Calculated properties

1. SF4 on α-cristobalite SiO2(101) with 2.4 trimethylsiloxy and 2.4 OH groups per nm², molecular adsorption, coverage 0.61 nm⁻²: r2SCAN+rVV10 (remark: not checked against measurements; distant slab atoms move, so it may depend on the cell's size; one of several forms of this termination; at best metastable, as a reacted form is lower in r2SCAN+rVV10) adsorption energy, negative when adsorption is favourable -0.51 eV